DFT results

Fe2SSe (P4mm), sheet, 1 layer
functional: rev-vdW-DF2
remark: doubtful
vacuum work function: 4.57 eV

GeSi<sub>5</sub>N<sub>8</sub> (Pm), neutral N vacancy (site 4 of 8), supercell of 28 atoms
functional: DFT (PBEsol)
average displacement of first-nearest-neighbor atoms away from the defect site: -0.082 Å
largest displacement magnitude among host-lattice atoms: 0.143 Å

Ga<sub>3</sub>Al<sub>2</sub>Sb<sub>5</sub>(100) surface (Imm2), 8.7-Å-thick slab
functional: r2SCAN meta-GGA
calculated direct band gap: 0.935 eV
experiment: Al0.4Ga0.6Sb (alloy, F-43m): band gap = 1.16 eV (300 K, cast ingot, p-type 8.6e17 to 2.8e18 cm-3, optical)

BaSr3H6N2Se12 (P-6)
functional: r2SCAN meta-GGA
density ρ: 4.217 g cm⁻³
average distance from each atom to its closest neighbor: 1.897 Å
a: 8.417 Å
length of lattice vector c: 8.869 Å
average distance from Ba to its 15 nearest neighbors: 3.526 Å
average distance from Sr to its 15 nearest neighbors: 3.460 Å